Compound	Case	Theory	Intrinsic atomic orbital (IAO) charge of the Sc atom [e]	net IAO charge of the L-tartrate ligand [e]	Mean IAO fragment charge per aquo ligand [e]	net atomic charge of the most positive H from IAO population analysis [e]
[Sc(C$_4$H$_3$O$_6$)(H$_2$O)$_4$](aq)	distorted capped trigonal prismatic, singlet, ligand bound by 1 alcohol O and 2 carboxyl O, protonated at alcohol O; ligand, in any protonation state: L-tartrate	ωB97M-V/SMD//B3LYP-D4 with no outer waters	1.38	-2.04	0.17	0.437